β-gallium sesquioxide (C2/m, no. 12), vacancy–In complex (V_Ga–In_Ga), charge -1, spin 1, on the Ga site with 4 O at a mean 1.84 Å and the Ga site with 6 O at a mean 2.00 Å, about Cs symmetry, nucleus: Ga with 6 O at 1.92 to 2.10 Å, 8.52 Å from the atom with the most spin, mean of 2 alike by HSE06 (remark: the isotropic part lacks core polarization) => isotropic hf interaction constant a of ⁶⁹Ga -43.9 MHz, axial hyperfine coupling constant b of ⁶⁹Ga (with A∥ = a + 2b) -0.21 MHz
gallium mononitride, vacancy–Mn complex (V_Ga–Mn_Ga), charge -3, spin 2, about Cs symmetry, nucleus: Ga with 4 N at 1.87 to 1.97 Å, 3.14 Å from the atom with the most spin, mean of 2 alike by PBEsol on HSE06 geometries (remark: may be spin-contaminated; the isotropic part lacks core polarization) => isotropic hf interaction constant a of ⁶⁹Ga 44.4 MHz, axial hyperfine coupling constant b of ⁶⁹Ga (with A∥ = a + 2b) 2.04 MHz